* aqueous [NiBr2(H2O)4], octahedral, triplet: B3LYP-D4/C-PCM with no outer waters O-H bond distance (most positive H) 0.972 Å, E_ZPE 262.0 kJ/mol, CN(Ni) 6
* reaction Al(CH₃CH(CH₂)CH₃)* → Al* + CH₃CH(CH₂)CH₃* on Al/Ru-terminated RuAl(110): harmonic transition-state theory on rev-vdW-DF2 (remark: this method missed its lab check on barriers) log10(kf/s⁻¹) at 200 °C 3.9, log10(kf/s⁻¹) at 300 °C 5.4, log10(kf/s⁻¹) at 400 °C 6.4, log10 of the site-normalized backward rate constant in s⁻¹ at unit coverages, 300 °C 6.4
* ZB GaN containing 8.33% beryllium and 8.33% hafnium (cation basis), fully relaxed, single Ga₄₀Be₄Hf₄N₄₈ SQS: r²SCAN+rVV10 (remark: not checked against measurements) lattice constant a 4.487 Å
* clean (0001) face of Al₂O₃ in the alpha phase, surface O atom (bonded to 3 Al, and to B of the adsorbate; level with the adsorbate-free surface's top heavy atom) beside intact adsorbed BH3, surface concentration Γ = 0.73 nm⁻²: HSE06 ΔSCF on r²SCAN+rVV10 geometries (remark: its lab check passed, but had no case like this) O 1s core ionization energy (relative to the vacuum level of the surface with no adsorbate, calibrated using one experimental peak) 536.79 eV, O 1s binding energy shift relative to the substrate peak 1.55 eV
* α-cristobalite SiO₂(101) surface with 4.9 single silanol groups per nm², Te atom (in C5H14OSbSiTe; bonded to Si and Sb) of the adsorbed product of the step O-Sb(OEt)2* + Te(SiMe3)2 → O-Sb(OEt)(Te(SiMe3))* + SiMe3(OEt) (earlier: Sb(OEt)3 binds at O-H and loses OEt as EtOH), surface concentration Γ = 0.61 nm⁻²: PBEsol ΔSCF on r²SCAN+rVV10 geometries (remark: not checked against measurements; the product may have lower forms; less sure, as electrons probably drifted into a level that the hole pulls down) core-level Te 3d5/2 binding-energy shift (relative to Te bonded to 2 Si in gaseous Te(SiMe3)2) 0.13 eV
* amorphous In-Zn-O with In:Zn = 2:1, Zn atom (bonded to 4 O; 3.77 Å from the defect) at interstitial H (charge +1; as a hydroxyl; nearest metals In at 2.6 Å, In at 2.7 Å, In at 2.7 Å, Zn at 2.8 Å and In at 2.9 Å): DFT-r2SCAN (remark: not checked against measurements; a learned potential made the glass; includes a lasting rearrangement of the glass; without the cell's charged background, about 0.2 eV higher per unit of positive charge; with the core hole its sign may differ) Zn 1s binding energy shift without final-state effects, relative to the Zn average in the defect-free film 0.41 eV, initial-state zinc 1s core-electron binding energy minus that of the same atom without the defect -0.13 eV
* cubic boron monoarsenide, migration of the hafnium interstitial, path: the lowest for long-range travel, charge 0: DFT-r2SCAN (remark: not checked against measurements) migration energy 2.30 eV, volume of migration, defined as +∂Em/∂p 6.9 Å^3, biaxial strain sensitivity of the activation energy for migration, (001) plane, tension positive, signed minimum over orientations -158 meV/%, strain derivative of the migration barrier for biaxial strain in the (001) plane (tensile positive), maximum over orientations 23 meV/%, lower limit over orientations of the slope of hopping barrier versus tensile strain, uniaxial loading along [110] -164 meV/%, highest change in migration barrier per unit tensile strain over all orientations, uniaxial stress along [110] 52 meV/%
* amorphous HfO₂ with 2 Cl substituted for each O at 5.0 per nm², from the bare surface, recoil ejection of HfCl3 from the surface, outward-normal kick to the whole HfCl₃ group, 1 Hf-O and 2 Hf-Cl bonds to the surface, Hf 1.94 Å below the highest atom, 1.19 nm² cell, 0 K: r²SCAN molecular dynamics (remark: not checked against measurements; may be off, as the trajectory didn't conserve energy well; a learned potential made the glass; the threshold for a recoil of one of its atoms alone could be quite different) threshold recoil energy at which the Hf leaves as HfCl₄ 2.36 eV
* H₂O adsorbed on Ir(111) precovered with hexafluoroacetylacetonate at 1.9 per nm², 1.61 nm² cell, hfac: hexafluoroacetylacetonate: rev-vdW-DF2 (remark: this method missed its lab check on clean surfaces; the layer rearranges into a higher form than its reference, and a lower one may exist; the clean surface's cell may differ in width) adsorption energy relative to that on the clean surface (positive = destabilized) -0.33 eV
* silyl-transfer reaction GeH₄ + Si₂Cl₆ → GeH₃SiCl₃ + SiHCl₃ in the gas phase: ωB97X-D3(BJ) entropy of activation at 298 K with respect to the free reactants (singlet channel, 1 bar standard state) -149.7 J/(mol K), zero-point energy of the singlet transition state relative to the separated reactants 6.7 kJ/mol
* adsorbate-free TiN(100), one impact of a neutral 50 eV Ar atom, launched straight down at a 0 K slab, toward a spot 0.1 Å from the middle of the widest space between top atoms, on a line 1.40 Å from one top N and 1.58 Å from a second, depths counted down from the highest host atom, negative values lying above it: r²SCAN molecular dynamics (remark: one trajectory, not a mean) ΔPE at 438.8 fs 11.20 eV
* O_i in amorphous InGaZnO₄, at a site where it rests at charge 0 as a peroxide ion, with O bonded to Ga at 1.86 Å, and O bonded to Zn at 2.01 Å, In at 2.15 Å: DFT-r2SCAN (remark: a learned potential made the glass; not checked against measurements, and a related check on crystals missed; a single hole may be bound too weakly; one site in one model; includes a lasting rearrangement of the glass; a lower form of another sort isn't counted) effective two-electron correlation energy (U_eff) -0.80 eV
* aqueous [CeF4(OH)(H2O)2]⁻, pentagonal bipyramidal, singlet: B3LYP-D4/C-PCM with no outer waters highest ν_harm 3846 1/cm
* Ag_i in amorphous Zr₂Al₂O₇, q = 0, ensemble mean over amorphous models, lowest-energy site in each: DD-PBE0 on r²SCAN geometries (remark: not checked against measurements; a learned potential made the glass; charge or spin leaves the guest in some cells) solution energy relative to a free silver atom 0.85 eV
* amorphous In-Ga-Zn oxide (In:Ga:Zn = 3:2:1), O atom (bonded to 2 In, 1 Ga and 1 Zn at 1.90 to 2.31 Å), defect-free, quenched sample 8: HSE06 on r²SCAN geometries (remark: such values missed their lab check; a learned potential made the glass; the sign means little, as η is near 1) oxygen-17 quadrupolar coupling C_Q 2.07 MHz
* Nb–O bond cleavage in NbO(OH)₂-ONbO(OH)₂ (a cluster model of Nb₂O₅) by HF₂⁻ in aqueous solution, pathway with the entering group first bound to the metal, at 1 M etchant with 3 more explicit waters: r²SCAN-D4/SMD//B3LYP-D4 (remark: this method missed its lab check; the change with temperature is unreliable; rough, as its top isn't a saddle; the metal has fewer neighbors than in many solids, so may react far more easily than its film; the metal may hold too few waters; ωB97M-V's barriers on metals are below measured ones; forms with a further bridge, which can be much lower, were left out) log10 k (Eyring, per bond, k in s⁻¹, 80 °C, 1 M etchant) 5.4
* amorphous indium gallium zinc oxide with an atomic ratio of In:Ga:Zn = 1:3:6, O atom (bonded to 4 Zn at 1.97 to 2.07 Å), quenched sample no. 5, free of defects: DFT-r2SCAN (remark: such values missed their lab check; a learned potential made the glass) oxygen-17 quadrupolar coupling C_Q -2.98 MHz, ηQ 0.21
* ordered Mg₀.₇₅Cd₀.₂₅Te (space group P4̄3m), point defect Ge_Cd, alloy with ordered site occupancies: DFT-HSE06 free-to-bound emission linewidth at room temperature (electron capture in charge state +1) 0.34 eV
* amorphous-phase GeSe, one H2 molecule, at one cell's bottleneck, in a ring of 9 Ge and 4 Se atoms, centred 1.87 Å from the nearest atom of the undisturbed glass, closest contact H to Se 2.27 Å: transition-state theory on r²SCAN+rVV10 (remark: not checked against measurements; a learned potential made the glass; uncertain by an order of magnitude or more; a real film may be far more permeable) log10 of that cell's dilute-gas permeability in mol/(m s Pa) at 25 °C -26.8, log10 of that cell's dilute-gas permeability in mol/(m s Pa) at 200 °C -21.8, log10 of that cell's dilute-gas permeability in mol/(m s Pa) at 400 °C -19.2
* surface reaction AlCl₃(ads) → AlCl₂(ads) + Cl(ads) on Al/Ir-terminated IrAl(110) initially covered with 9.8 F adatoms per nm², in-plane cell area 1.02 nm²: optB88-vdW//rev-vdW-DF2 (remark: the same calculation in rev-vdW-DF2 missed its lab check on clean surfaces' barriers; the layer has a lower arrangement that the search missed; the surface itself rearranges; counts from the reactant's rearranged layer; the search may have missed a lower arrangement of the layer; may include a further rebuilding of the surface; any barrier to entering the layer is left out) transition-state energy referenced to the vapor-phase reactant -2.28 eV
* hydroxylated cubic bixbyite Y₂O₃(111) with 3.1 bridging OH groups per nm², reaction O-Y(MeCp)2* + H2O → O-Y(MeCp)(OH)* + MeCpH (co-reactant's ligand exchange; following O-H* + Y(MeCp)3 → O-Y(MeCp)2* + MeCpH; the grafted Y is bonded to one O and one OH of the surface), A = 1.94 nm² per surface cell: transition-state theory on ωB97M-V//r²SCAN+rVV10 (remark: r2SCAN+rVV10 missed its lab check on barriers; the barrier may be largely the molecule's release from another site; the products lie above the transition state) log10[k(400 °C)/s⁻¹], starting from the adsorbed state 4.9
* pristine hexagonal La₂O₃(0001), O atom (bonded to H and C, and to La of the surface; donating an H bond to O) of intact adsorbed acetylacetone (enol), surface concentration Γ = 0.83 nm⁻²: PBEsol ΔSCF on r²SCAN+rVV10 geometries (remark: its lab check passed, but had no case like this; at best metastable, as a reacted form is lower; a little less sure, as it converged slowly) O 1s core ionization energy (relative to the vacuum level of the surface with no adsorbate, calibrated using one experimental peak) 536.73 eV
* free-standing ZnO(110) film, zinc blende (F-43m), 10 cation layers, 2×2 slab supercell, top and bottom each binding 3 HF per 58 Å² cell, (hkl) in the 4.5 × 4.5 × 4.5 Å setting: r²SCAN+rVV10 (remark: not checked against measurements) σ_surf along the 6.43 Å cell vector (tension-positive convention) 2.17 N/m, surface stress τ transverse to the 6.43 Å unit-cell edge (τ > 0 tensile) -0.22 N/m, shear surface stress along the 6.43 Å cell edge (absolute value) 0.00 N/m
* planar-constrained hexagonal h-AlN with 12.5% of the cations replaced by Mg and 12.5% by Ge, fully relaxed, single Al₃₆Mg₆Ge₆N₄₈ SQS: DFT-PBEsol (remark: the same calculation in HSE06 missed its lab check) calculated E_gap (counting any defect levels) 2.04 eV
* beta-Ga2O3 (space group C2/m), S on O's site next to Zn on Ga's site, in its lowest form at each charge: DFT-HSE06 (remark: its two charges lie on unlike sites or axes; not checked against measurements) Fermi level above EV at which the stable charge state changes between +3 and +1, for a hydrostatic volume change of -1.5% 1.673 eV, Fermi level above EV at which the stable charge state changes between +3 and +1, for a hydrostatic volume change of +1.5% 1.803 eV, Fermi level above EV at which the stable charge state changes between +3 and +1, with -2% biaxial strain in the (001) plane 1.781 eV, Fermi level above EV at which the stable charge state changes between +3 and +1, with +2% biaxial strain in the (001) plane 1.637 eV, (+3/+1) charge transition level above the VBM at -1% strain under uniaxial stress along [100] 1.766 eV, (+3/+1) charge transition level above the VBM at +1% strain under uniaxial stress along [100] 1.706 eV
* Si–N bond cleavage in Si(CH₃)(NH₂)₂-NHSiH₃ (a cluster model of SiCN) by H₃PO₄ together with H₃O⁺ in aqueous solution, 1 M pre-complexed etchant, +3 explicit H2O, associative route: ωB97M-V/SMD//B3LYP-D4 (remark: this method missed its lab check; probably overstates the barrier, as another protonated group would leave first; ωB97M-V's Si-N barriers are far below those from measured etch rates) effective activation Gibbs energy at 25 °C (maximum rise above the lowest preceding minimum, reactants included) 45.2 kJ/mol, per-bond log10 TST rate (rate in s⁻¹) for 1 M preassociated etchant at T = 25 °C 4.9
* reaction CoH(PF₃)₄(g) + 2/3 Si₃H₈(g) → CoSi₂(s) + 4 PF₃(g) + 19/6 H₂(g): RPBE//rev-vdW-DF2 (remark: this method missed its lab check, putting depositions too far uphill) ZPE-uncorrected reaction energy (electronic energies only) 0.04 eV, reaction Gibbs energy at 200 °C with all gaseous species at partial pressures of 1 bar -3.83 eV, reaction Gibbs energy at 300 °C with all gaseous species at partial pressures of 1 bar -4.55 eV, reaction Gibbs energy at 400 °C with all gaseous species at partial pressures of 1 bar -5.26 eV
* 4H-carborundum, P_Si-Va_Si complex, h and k Si sites, moment 3 μB for q = 0 and 2 μB for q = -1, metastable structure for q = 0: HISS + one-dimensional multiphonon theory with HSE06 coupling (remark: from an extrapolated curve; other routes probably dominate; such values missed their lab check badly, and real capture can be far faster) direct nonradiative multiphonon hole capture cross section at room temperature, initial charge state -1 2.6e-23 cm²
* outward diffusion of N at the W(100) surface, 1.2 N atoms/nm², from its most stable site up to 2.15 Å deep to that on the surface: r²SCAN+rVV10 on rescaled rev-vdW-DF2 geometries (remark: the same calculation in rev-vdW-DF2 missed its lab check) overall activation energy (no ZPE) 2.22 eV
* amorphous indium gallium zinc oxide with an atomic ratio of In:Ga:Zn = 3:1:1, O atom (bonded to 2 In and 2 Zn; 3.57 Å from the defect) at interstitial H (charge -1; as a hydroxyl; nearest metals Ga at 2.4 Å, Zn at 2.5 Å, In at 2.6 Å, In at 2.8 Å and In at 2.9 Å): HSE06 on r²SCAN geometries (remark: such values missed their lab check; a learned potential made the glass; it may ionize in a larger cell; metals trap two of the electrons, and in HSE06 such forms are almost never as stable as charge +1; includes a lasting rearrangement of the glass) oxygen-17 quadrupolar coupling C_Q -1.77 MHz
* Ru (space group P63/mmc), ordered alloy with Cr on 1 of 16 Ru sites, neutral Ru15Cr cell of symmetry P-6m2, in tension along [0001], other stresses relaxed: DFT-r2SCAN transverse strain perpendicular to the loading direction and to [21̄1̄0] at 1% tensile strain -0.2 %, transverse strain perpendicular to the loading direction and to [21̄1̄0] at 2.5% tensile strain -0.5 %, transverse strain perpendicular to the loading direction and to [21̄1̄0] at 5% tensile strain -0.9 %, transverse strain perpendicular to the loading direction and to [21̄1̄0] at 7.5% tensile strain -1.2 %, transverse strain perpendicular to the loading direction and to [21̄1̄0] at 10% tensile strain -1.6 %, transverse strain perpendicular to the loading direction and to [21̄1̄0] at 12.5% tensile strain -2.0 %
* zirconium monocarbide (ZrC) (space group Fm3̄m), Mg in solid solution, element-rich limits at μi = μi(pure element) or where a vacancy formation energy reaches zero, other compounds neglected: DFT-r2SCAN (remark: not checked against measurements) equilibrium Ea for interstitial diffusion from the ground-state site, Zr-rich 4.61 eV, equilibrium Ea for interstitial diffusion from the ground-state site, C-rich 5.76 eV